Calculated properties

With r²SCAN+rVV10 on r²SCAN geometries, we obtain for (001) cleavage through a layer of substitutional Ti on Mo sites in molybdenum disilicide in I4/mmm, no. 139 (C11b structure with 2.44 Ti atoms per nm² (equivalently 1 per 4 2D primitive cells), neutral cell, separation between planes 1.33 Å apart, both cleavage faces terminated by Si) (remark: not checked against measurements) a change in relaxed cleavage energy per titanium atom (energy of segregation from the crystal to the cleaved surface, negative means embrittlement) of -0.90 eV, a relaxed (W<sub>sep</sub> − W<sub>sep</sub>,pure)/W<sub>sep</sub>,pure of -6.5 % and a relaxed work of separation W<sub>sep</sub> (both surfaces combined) of 5.12 J/m².